compound & system & theory & remark & infrared intensity I⊥ (per cell, field perpendicular to the surface plane) [km/mol] \\
\hline
α-cristobalite SiO2(101) with 4.9 single silanols per nm² & band of the Si-O stretch of OH bonded to Si (2 modes per cell) at the reacting site before the step O-Ru(C5H5)* + H2O → O-Ru(OH)* + CpH (earlier: RuCp2 binds at O-H and loses Cp as CpH), 1.6 nm² cell & rev-vdW-DF2 & not checked against measurements & 110 \\